DFT results

We ran r2SCAN on a (331)-oriented surface of Pd-Ag-Al compound Pd$_2$AgAl (Fm-3m) and found that its surface energy γ is 1.36 J/m^2.
We ran r2SCAN on a (20-25)-oriented surface of Ti-Nb-Mo compound Ti$_2$NbMo$_2$ (R-3m) and found that its surface energy γ is 2.60 J/m^2.